Computed values

Q: What does r2SCAN-D4//ωB97X-D3(BJ) give for the gas-phase dissociative ionization e⁻ + NHMe → CH2=NH + H⁺ + 2 e⁻ (parent molecule: methylaminyl radical) (remark: not checked against measurements)?
A: The thermochemical threshold energy at 0 K is 15.14 eV.

Q: What does RPBE//rev-vdW-DF2 give for tetragonal vanadium trialuminide(001) surface (space group I4/mmm) (outer planes as cut: AlV/Al2/AlV/Al2 at depths of 0.0/2.1/4.1/6.2 Å, axes: 3.8 × 3.8 × 8.3 Å) (remark: not checked against measurements)?
A: The surface energy (at mid-range chemical potentials) is 2.1 J/m2.

Task: estimate the HSE06//r2SCAN+rVV10 result for initially bare m-ZrO2(-111) after adsorption of 1.5 HCl/nm² (1.33 nm² cell).
Answer: highest occupied level of the slab (relative to vacuum) -7.65 eV and lowest unoccupied level of the slab (relative to vacuum) -2.50 eV

Q: What does RPBE//rev-vdW-DF2 give for the elementary step AlFI2* → AlFI* + I* at the Al/Rh-terminated (110) surface of RhAl (remark: this method puts whole depositions too far uphill; a bond is so stretched that an adsorbate may be little more than its pieces; a pose with a barely broken bond is lower)?
A: The reaction energy (each species adsorbed separately) is -0.17 eV.

Q: What does r2SCAN+rVV10 give for wurtzite GaN with Sc on 41.7% of the cation sites ((0001) film at +3% biaxial strain, one quasi-random Ga28Sc20N48 cell)?
A: The effective coordination number of Ga is 4.0, the mean bond length of Ga is 1.983 Å, the effective coordination number of Sc is 4.0, the mean bond length of Sc is 2.107 Å, the effective coordination number of N is 3.9 and the mean bond length of N is 2.026 Å.

Q: What does r2SCAN-D4//ωB97X-D3(BJ) give for the gas-phase DEA reaction CuFCl + e⁻ → CuF⁻ + Cl (remark: not checked against measurements; an electronic state is unsure)?
A: The thermochemical threshold energy at 0 K is 1.87 eV.

Q: What does ωB97M-V//ωB97X-D3(BJ) give for the gas-phase dissociative electron attachment e⁻ + GeMe2Br2 → GeMe2Br⁻ + Br (remark: not checked against measurements)?
A: The thermochemical threshold energy at 0 K is 1.42 eV.

Task: estimate the HSE06 result for a vacancy of Ge next to a vacancy of Si in zinc-blende SiGe (space group F-43m) (an ordered alloy, charge -1, spin 1/2, about C1 symmetry, nucleus: Si with 3 Ge at 2.47 to 2.61 Å and 2 Si at 2.78 to 2.82 Å, 4.41 Å from the atom with the most spin) (remark: the ground state is unsure; sensitive to the k-mesh).
Answer: net spin on the atom (in its Voronoi cell) 0.012 electrons, net s spin on the atom (in its PAW sphere) 0.005 electrons and net p spin on the atom (in its PAW sphere) 0.001 electrons